missing oxygen atom near the interface of o-HfO$_{2}$(100) on a-Al$_{2}$O$_{3}$, 5.9 Å into the orthorhombic HfO2 from interface 1, at a site bonded to 3 Hf by DFT-HSE06 (remark: one site in one model; shallow levels aren't counted; the defect moves or rebonds away from this site) → favoured charge state with the Fermi level at the valence band edge of orthorhombic HfO$_{2}$ 2 e, most stable charge state for E$_{F}$ at the conduction band minimum of orthorhombic HfO$_{2}$ -2 e
V_O carrying 2 extra H atoms near the amorphous SiO$_{2}$/orthorhombic HfO$_{2}$(100) interface, 0.3 Å into the orthorhombic HfO2 from interface 1 by DFT-HSE06 (remark: one site in one model; shallow levels aren't counted; the passivant doesn't stay bonded at the defect; includes a wider rearrangement of the stack; its depth differs with its charge) → favoured charge state with the Fermi level at the valence band edge of orthorhombic HfO$_{2}$ 4 e, most stable charge state for E$_{F}$ at the conduction band minimum of orthorhombic HfO$_{2}$ 0.00 e